Simulation summary

crystal, space group, system, theory, remark, result
Hf4ZrS2Se8, No. 156, "Ta on the Hf site (Ta_Hf) (site 4 of 4), 1/12 substitution", r²SCAN0, -, calculated electronic gap between occupied and empty levels 0.000 eV
Ni5Si, No. 189, "Mn on the Ni site (Mn_Ni) (next to 9 Ni and 3 Si), 1/30 substitution", DFT-r2SCAN, doubtful, total spin magnetic moment of the cell 13.7 μB
Na2AuCoO4(010) slab, No. 38, film thickness 9.0 Å, DFT-r2SCAN, not the ground state, IP 4.26 eV
Pt7Ag5, No. 12, "neutral Ag vacancy defect (Vac_Ag) (site 3 of 3), calculated in a cell of 36 atoms", r²SCAN+rVV10, -, density of states within about 0.4 eV of the Fermi energy 0.626 states/eV per atom
IrCuZnGa(100) slab, No. 119, film thickness 3.8 Å, DFT-PBEsol, -, specific surface energy 1.52 J/m²
TaW3S3Se5, No. 156, "neutral antisite Ta on the W sublattice (Ta_W) (next to 6 Se), calculated in a cell of 36 atoms", rev-vdW-DF2, -, density of states within about 0.4 eV of the Fermi energy 0.315 states/eV per atom
MgCd3TeSe3, No. 1, -, MACE-MPA-0 (machine-learned potential), -, atomic volume 31.2 Å3/atom
Co4Ni3Ag, No. 10, "neutral Ni vacancy defect (Vac_Ni) (next to 2 Ag, 7 Co and 3 Ni), 32-atom supercell, elemental reference states", MACE-MPA-0 (machine-learned potential), -, formation energy 1.44 eV
PbMn2Br6, No. 12, "2D sheet, thickness of 2 layers", HISS, -, CBM depth below vacuum 3.45 eV
Sr2MgIn7, No. 115, "neutral Ar at an interstitial site (Ar_i), 30-atom supercell, elemental reference states", r²SCAN+SOC, doubtful: it includes the strain energy of another functional's geometry, formation energy 3.09 eV
beta-SrHN, -, -, vdW-DF-cx, -, calculated energy band gap 1.99 eV
Sr2Sn2Bi, Cmmm, -, DFT-PBEsol, -, frequency of the lowest Γ-point optical mode (negative values denote imaginary frequencies) 17.96 cm-1